{"compound": "N-doped SiGe (F-43m, 3.7×10²⁰ cm⁻³, 1.56% of Si sites substituted)", "system": "ordered alloy supercell, periodic charge-neutral doping, pristine r2SCAN lattice constants, SOC not included", "method": "TASK on r2SCAN geometries", "remark": "not checked against measurements; one dopant per cell can't show mixed charge states", "free carriers per dopant in the host bands": 0.00}